At the r²SCAN with HSE06's shift level, non-crystalline HfO2-Al2O3-ZrO2-La2O3 (25.3 mol% ZrO2, 15.7 mol% Al2O3 and 4.8 mol% La2O3, balance HfO2) (remark: a learned potential made the glass) shows a calculated optical band gap Eg from the Tauc plot of 5.37 eV and a n at 633 nm of 2.031. At the r²SCAN with HSE06's shift level, amorphous Ge16Te72Se12 (remark: a learned potential made the glass) shows a n at 1550 nm of 4.187. At the r²SCAN+rVV10 level, non-crystalline Ga0.5Sn0.32In0.18O1.66 (remark: a learned potential made the glass) shows a volumetric mass density of 6.150 g/cm3, a Young's modulus of elasticity of 132 GPa, a ⟨CN_cation⟩ of 5.25, a mean bond length ⟨d⟩ of 2.012 Å and a formation energy E_f of -1.88 eV atom⁻¹. According to r²SCAN with HSE06's shift, non-crystalline Hf0.67Y0.33OxNy (N/(N+O) = 0.28) (remark: a learned potential made the glass) has a calculated optical band gap Eg from the Tauc plot of 3.59 eV and a n at 633 nm of 2.254.